Calculated properties

Cs2LiSbI6 (space group Fm-3m), +1.5% biaxial strain in the (001) plane, other dimensions held
functional: HSE06@PBE
theoretical smallest direct gap: 2.887 eV